First-principles data

KNaLi2Se2 [P4mm], +1% biaxial strain in the (001) plane by GGA-PBE -> minimum optical phonon frequency ω<sub>min</sub> at the Γ point (imaginary modes negative) 81.26 cm⁻¹, relative permittivity ε<sub>r</sub> (electronic contribution, averaged over directions) 4.319, direction-averaged n(0) 2.078, signed birefringence (n<sub>ε</sub> − n<sub>ω</sub>) -0.036